1. gaseous Co(SiH3)(CO), name: carbonyl(silyl)cobalt: ωB97M-V//ωB97X-D3(BJ) (remark: not checked against measurements; unsure, as CCSD(T) disagrees; spin-contaminated) adiabatic electron affinity 1.38 eV
2. gas-phase reaction Pd(dmap)2 + H2O → Pd(OH)(dmap) + Hdmap, dmap: 1-dimethylamino-2-propoxo: ωB97M-V//PBE0-D3(BJ) (remark: not checked against measurements) enthalpy of reaction at 298 K 169.9 kJ/mol, reaction free energy at 298 K and 1 bar 148 kJ/mol, reaction free energy at 500 K and 1 bar 133 kJ/mol, reaction free energy at 700 K and 1 bar 117 kJ/mol
3. the aqueous equilibrium [Cu(C2H5O7P2)(H2O)4]⁻ ⇌ [Cu(C2H5O7P2)(OH)(H2O)2]²⁻ + H2O + H⁺, ligand, in any protonation state: 1-hydroxyethane-1,1-diphosphonate: PBE0-D3(BJ)/SMD//B3LYP-D4 with 12 explicit outer waters (remark: the same calculation in ωB97M-V/SMD missed its lab check; the method's mean absolute error on like measurements is 2.2 log units) ionisation constant pKa at 25 °C 4.8
4. gas-phase dissociative ionization e⁻ + Hf(NH2)2(NMe2) → Hf(NH2)(NMe2) + NH2⁺ + 2 e⁻: B2GP-PLYP-D3(BJ)//ωB97X-D3(BJ) (remark: not checked against measurements) thermochemical threshold at 0 K 15.35 eV
5. bare Al(111), O atom (in CO; bonded to C) of the adsorbed product of the step Mo(CO)6 → Mo(CO)5* + CO*, coverage 0.91 per nm²: PBEsol ΔSCF on r2SCAN+rVV10 geometries (remark: its lab check passed, but had no case like this; the product may have lower forms) O 1s XPS peak position on a Fermi-referenced binding-energy scale calibrated with one measured line 532.66 eV
6. hexagonal La2O3, Al atom occupying a La lattice site, charge -1, spin 1/2, about Cs symmetry, nucleus: La with 7 O at 2.35 to 2.70 Å, 6.81 Å from the atom with the most spin: DD-PBE0 on HSE06 geometries (remark: hardly checked against measurements for such a metal; the cell is far too small for this state; the orbital term is left out, and may be large; the isotropic part lacks core polarization) A_iso(¹³⁹La) 13.7 MHz, lanthanum-139 axial hyperfine parameter b (with A∥ = a + 2b) -0.26 MHz
7. ferroelectric o-phase (Pca21) Hf0.5Zr0.5O2 (001) layer between two grounded Ti-terminated TiN (111) contacts, 8 cation planes thick, ordered alloy, rock-salt TiN strained to fit the film, abrupt single-domain model, polarization counted from cubic fluorite, with 1 O added for each outermost cation at its top interface, polarized toward the top interface, planes counted from the interface that the polarization points away from: r2SCAN+rVV10 (remark: not checked against measurements) mean cation Bader charge q_Bader in cation plane 7 2.65 e, mean cation Bader charge q_Bader in cation plane 8 2.56 e
8. AlN, B atom occupying an Al lattice site complexed with an O atom occupying a N lattice site, in the q = -1 charge state: r²SCAN mean QTAIM charge q(N) of 2 atoms 4.3 Å from the centre of the defect -2.40 e, Bader charge of one N atom 4.4 Å from the defect center -2.41 e, Bader charge of one Al atom 4.8 Å from the defect center 2.40 e, Bader charge of one N atom 5.2 Å from the defect center -2.39 e, Bader charge of one Al atom 6.0 Å from the defect center 2.40 e
9. a-InGaZnO (In:Ga:Zn = 4:1:1), O atom (bonded to 3 In and 1 Ga; 3.52 Å from the defect) at interstitial H (charge -1; as H on metal; nearest metals Zn at 1.8 Å, In at 1.8 Å, In at 2.8 Å, Ga at 2.9 Å and In at 3.0 Å): r²SCAN (remark: not checked against measurements; a learned potential made the glass; usually not the lowest form at this charge; without the cell's charged background, about 0.2 eV higher per unit of positive charge; with the core hole its sign may differ) initial-state O 1s core-level binding energy shift relative to the O average in the defect-free film -0.06 eV, initial-state O 1s core-level shift (CLS) from the same atom's binding energy in the pristine structure -0.10 eV
10. the gas-phase dissociation WCp(CO)2 → WCp(CO) + CO: B2GP-PLYP-D3(BJ)//ωB97X-D3(BJ) (remark: not checked against measurements; a ground state's spin is unsure) BDE at 0 K 2.72 eV
11. Pca2₁ Hf0.5Zr0.5O2 with 6.25% Al on cation sites, compensated by vacancies on 1.56% of O sites, (111) film, +1% epitaxial strain, one Hf15Zr15Al2O63 SQS supercell: r2SCAN+rVV10 ⟨Z*⟩ of Al 3.35 e, ⟨Z*⟩ of Hf 5.20 e, ⟨Z*⟩ of Zr 5.28 e, ⟨Z*⟩ of O -2.60 e
12. amorphous InGaZnO4 cooled from the melt at 270 K/ps, Zn atom (neighbours O at 1.87, 1.90 and 1.93 Å; nearest metal In at 2.99 Å; 1.94 Å from the defect) at an O vacancy (charge +2; the missing O was bonded to 1 In and 3 Zn; nearest metals Zn at 1.9 Å, Zn at 2.1 Å, In at 2.6 Å, Zn at 2.9 Å and Ga at 3.3 Å): r²SCAN (remark: such values missed their lab check; a learned potential made the glass; includes a lasting rearrangement of the glass) ⁶⁷Zn C_Q 49.4 MHz, quadrupolar asymmetry 0.25
13. clean silicon (001) 2×1 surface under an equibiaxial in-plane strain of −1.5%, reaction Al (adatom) + Si (top layer) → Al (top layer) + Si (adatom) (incorporation of an adatom), 2.29 nm² supercell: rev-vdW-DF2//r2SCAN+rVV10 (remark: not checked against measurements) energy change on incorporation (negative if favorable) 0.10 eV
14. a-InGaZnO (In:Ga:Zn = 2:2:1), O atom (bonded to 2 In and 2 Zn at 1.94 to 2.15 Å), defect-free, melt-quenched sample 8: r²SCAN (remark: such values missed their lab check; a learned potential made the glass) C_Q (e²qQ/h) of ¹⁷O -2.69 MHz, quadrupolar asymmetry 0.77
15. In solute at the Σ11 (332)/[1-10] symmetrical tilt grain boundary of bcc Mo, 1 solute atom per 0.93 nm²: r²SCAN (remark: only its sign was checked against measurements) ΔW_sep per solute atom (Rice-Wang), solute at the most stable site of either fracture surface, negative for embrittlement -1.68 eV, ΔW_sep per unit area with the solute on its preferred fracture surface, at the most stable site -0.29 J/m²
16. single gas-phase pair of neutral Cr and I atoms, lowest-lying state found, taken as positive with the positive pole at I: scalar-relativistic r2SCAN permanent dipole moment (PDM) at R = 0.7 Å -0.39 D, permanent dipole moment (PDM) at R = 0.8 Å -2.86 D, permanent dipole moment (PDM) at R = 0.9 Å -1.71 D, permanent dipole moment (PDM) at R = 1 Å -0.19 D, permanent dipole moment (PDM) at R = 1.1 Å -0.17 D, permanent dipole moment (PDM) at R = 1.2 Å -0.13 D
17. Si2CN4 (Aea2, orthorhombic), interstitial B atom: HSE (remark: a lower state may be missing; a further charge may be stable; this method missed its lab check) max. stable charge state q 3 e
18. a-Ga-Zn-O (cation ratio Ga:Zn = 1:5), O atom (bonded to 4 Zn; 3.06 Å from the defect) at an O vacancy holding one H (charge +1; as H on metal; the missing O was bonded to 4 Zn; nearest metals Zn at 1.7 Å, Zn at 2.1 Å, Zn at 2.8 Å, Zn at 3.2 Å and Zn at 3.6 Å): r²SCAN (remark: such values missed their lab check; a learned potential made the glass; includes a lasting rearrangement of the glass) C_Q (e²qQ/h) of ¹⁷O -2.97 MHz, quadrupolar asymmetry 0.27
19. zinc-blende GaAs (F-43m), P on Ga's site, charge 0, atom: As with 3 Ga at 2.42 Å, 2.2 Å from the defect: r²SCAN (remark: metastable, as the same atoms form a lower defect) ground-state Bader charge of As -0.60 e, Δq_Bader(As) relative to the pristine bulk 0.07 e
20. wurtzite Al0.67Sc0.33N with 16.7% Y on the cation sublattice, stress-free, one Al24Sc16Y8N48 SQS, most favourable unconstrained ferroelectric reversal path identified in a cell of 48 f.u.: r2SCAN+rVV10 (remark: not checked against measurements) ferroelectric switching barrier 42.7 meV per formula unit
21. F interstitial at the asymmetric Σ75 (3 -4 0)/(2 -11 10) grain boundary in fcc Cu (misorientation 52.2°), MLFF-screened site, rank 2 out of 62 counting from the most stable, areal solute concentration 1.04 atoms/nm²: r²SCAN (remark: not checked against measurements; the solute changed the boundary's structure) energy change on moving the solute from its most stable site in bulk Cu to this site (negative if bound) -1.12 eV
22. O vacancy near the interface of HfO2/SiO2 on the (001) surface of Si, 0.3 Å into the Si from interface 1, the upper (001) face of Si against SiO2, total charge 0, reaction: Si-Si + HF → Si-F + H-Si: r2SCAN+rVV10 (remark: one path at one site in one model; not checked against measurements) forward activation energy 1.18 eV, activation energy for the reverse reaction, E_a,r 1.65 eV, reaction energy, ΔE -0.47 eV
23. Ru(cyclo[C(CH2CH2)CHCHCHCH])(dmpd) adsorbed on Ru(10-11), dmpd: 2,4-dimethylpentadienyl: r2SCAN+rVV10//rev-vdW-DF2 (remark: the same calculation in rev-vdW-DF2 missed its lab check) formation energy referenced to solid Ru and gas-phase CH4 and H2 10.46 eV
24. w-ZnO, ε = 0% (biaxial), (0001) film, collective wurtzite-to-wurtzite inversion via the layered-hexagonal geometry: GGA-PBEsol (remark: the same calculation in r2SCAN+rVV10 missed its lab check; real films switch at far lower fields) intrinsic E_c from the steepest slope of the path (forward) 28.2 MV/cm, intrinsic coercive field for backward switching, from the steepest slope of the energy path 28.2 MV/cm
25. reaction cyclo[CH(SiCl)CHCHCHCH]* → cyclo[CH(Si)CHCHCHCH]* + Cl* on Mo/Si-terminated tetragonal MoSi2(110): harmonic transition-state theory on RPBE//rev-vdW-DF2 (remark: the saddle is mainly another motion than the bond's breaking) lg(k_fwd/s⁻¹) at 200 °C 8.2, lg(k_fwd/s⁻¹) at 300 °C 9.2, lg(k_fwd/s⁻¹) at 400 °C 9.9, log10 of the site-normalized backward rate constant in s⁻¹ at unit coverages, 300 °C 7.7
26. C (Fd-3m), Hf on C's site, neutral: PBEsol (partly with r2SCAN force constants) + T-matrix and Boltzmann transport (remark: the same calculation in r2SCAN missed its lab check; rough, as it's largely extrapolated to long waves; from a small supercell, whose images affect the defect strongly) phononic thermal conductivity at 300 K with 1 × 10²¹ defects per cubic centimetre 72.5 W/m-K
27. interstitial O in amorphous Ga-Zn oxide (Ga:Zn = 2:1), at a site where it rests at charge 0 as a peroxide ion, with O bonded to Ga at 1.92 Å, Zn at 1.96 Å, and O bonded to Ga at 1.87 Å: DD-PBE0 (remark: a learned potential made the glass; not checked against measurements, and a related check on crystals missed; a single hole may be bound too weakly; one site in one model; a lower form of another sort isn't counted) transition level ε(0/−) measured down from the CBM 2.14 eV, transition level ε(−/2−) measured down from the CBM 2.71 eV, transition level ε(0/−) measured from the VBM 1.94 eV, transition level ε(−/2−) measured from the VBM 1.38 eV
28. Pt adatom on a free-standing 1H-MoTe2 monolayer with a V_Te2 column vacancy (top and bottom Te of the same column missing), adsorption minimum, periodically repeated 61-atom sheet: HSE06+rVV10 on r2SCAN+rVV10 geometries HOMO energy referenced to vacuum at the atom-bearing face -5.26 eV, LUMO energy relative to the vacuum level on the atom's side -3.81 eV
29. aqueous cleavage of the Si-Ge bond of Si(OSiH3)(GeH3)2-GeH3 (a cluster model of SiGe under its native oxide) by F⁻, 3 additional explicit water molecules, 1 M etchant, associative mechanism: r2SCAN-D4/SMD//B3LYP-D4 (remark: this method missed its lab check; no saddle was found, so a constrained structure stands in for it) Gibbs energy of the Si–Ge cleavage transition state (TS2) at 25 °C measured from the reactants at infinite separation 52.6 kJ/mol
30. monoclinic ZrO2 (P2_1/c, monoclinic), interstitial H atom complexed with interstitial O, charge 0, spin 1/2, about C1 symmetry, nucleus: Zr with 8 O at 2.10 to 2.40 Å, 2.21 Å from the atom with the most spin: HSE (remark: this charge is never the stable one; the isotropic part is numerically unsure by about 3 MHz; the isotropic part lacks core polarization) isotropic component of the ⁹¹Zr hyperfine tensor 9.83 MHz
31. HfSi2 (Cmcm, orthorhombic), antisite–interstitial pair (Hf_Si + Si_i), minimum-energy arrangement from the configurations searched: PBEsol + dilute-defect thermodynamics (remark: not checked against measurements) apparent defect formation energy at 300 °C, stoichiometric composition 6.19 eV, effective formation energy at 300 °C with 0.2 at.% excess Hf 4.54 eV, effective formation energy at 300 °C with 0.2 at.% excess Si 7.02 eV
32. CpH adsorbed on Ru/Si-terminated CsCl-type RuSi(110): rev-vdW-DF2 (remark: this method missed its lab check) adsorption energy E_ads (negative = bound) -1.41 eV, formation energy (reference species: CH4(g), H2(g)) 4.59 eV